First-principles data

As-doped SnO2 (P42/mnm, 2.08% of Sn sites substituted, 5.7×10²⁰ cm⁻³), neutral dopants in a periodic supercell, undoped r2SCAN lattice parameters, without SOC | TASK on r2SCAN geometries (remark: not checked against measurements) | electron–dopant coupling strength (RMS matrix element × cell volume, Δk = 0.57 Å⁻¹, 1.07 eV from the CB edge): 290 eV Å³
heavily S-doped GaAlAs2 (P-4m2) with 3.12% substitution on the As sublattice (6.8×10²⁰ cm⁻³), ordered alloy, periodically repeated neutral dopants, lattice constants fixed at the undoped r2SCAN values, no SOC | DFT (r2SCAN) (remark: not checked against measurements) | electron–dopant coupling strength (RMS matrix element × cell volume, Δk = 1.11 Å⁻¹, 0.00 eV from the CB edge): 93 eV Å³
Pmc21 MgZnO2 doped with 2.6×10^21 cm^-3 Ga on Mg sites (12.5% substitution), ordered alloy, periodically repeated neutral dopants, lattice constants fixed at the undoped r2SCAN values, no SOC | DFT (r2SCAN) (remark: not checked against measurements) | electron–dopant coupling strength (RMS matrix element × cell volume, Δk = 0.96 Å⁻¹, 1.88 eV from the CB edge): 55 eV Å³
AlN (P63mc) with B on 2.78% of the Al sites (1.3×10²¹ cm⁻³), periodic array of neutral dopants, at the undoped r2SCAN lattice, no spin-orbit coupling | TASK on r2SCAN geometries (remark: not checked against measurements) | electron–dopant coupling strength (RMS matrix element × cell volume, Δk = 0.63 Å⁻¹, 0.80 eV from the CB edge): 44 eV Å³
In-site-doped In2O3 (Ia-3) with [Sb]/([Sb] + [In]) = 1.56% (4.8×10²⁰ cm⁻³), r2SCAN cell dimensions of the dopant-free crystal, periodic neutral dopants on 6-coordinate sites with O ligands, spin-orbit effects excluded | TASK on r2SCAN geometries (remark: not checked against measurements) | electron–dopant coupling strength (RMS matrix element × cell volume, Δk = 0.54 Å⁻¹, 0.99 eV from the CB edge): 230 eV Å³
Zn2SnO4 (P4122) doped with Ge on 3.12% of the Zn sites (7.7×10²⁰ cm⁻³), ordered array of neutral impurities, 6 nearest-neighbor O, pure host's r2SCAN lattice, local symmetry 2, spin-orbit coupling neglected | TASK on r2SCAN geometries (remark: not checked against measurements; another form is close in energy, and other methods may prefer it) | electron–dopant coupling strength (RMS matrix element × cell volume, Δk = 0.63 Å⁻¹, 1.11 eV from the CB edge): 140 eV Å³
I-doped SnO2 (P42/mnm, 3.12% of O sites substituted, 1.7×10²¹ cm⁻³), periodic neutral dopants, r2SCAN lattice of the undoped material, dopant site symmetry m, SOC not included | HSE06 on r2SCAN geometries (remark: not checked against measurements; the host is distorted throughout the cell; another form is close in energy, and other methods may prefer it) | electron–dopant coupling strength (RMS matrix element × cell volume, Δk = 0.82 Å⁻¹, 1.90 eV from the CB edge): 43 eV Å³
InGaZnO4:Ta (R3m, 11.1% substitution on the Zn site, [Ta] = 1.4×10²¹ cm⁻³), crystalline, Ga and Zn in distinct layers, ordered neutral dopants, lattice constants fixed at pristine r2SCAN values, dopant site symmetry m, SOC neglected | TASK on r2SCAN geometries (remark: not checked against measurements; another form is close in energy, and other methods may prefer it) | electron–dopant coupling strength (RMS matrix element × cell volume, Δk = 0.73 Å⁻¹, 1.51 eV from the CB edge): 29 eV Å³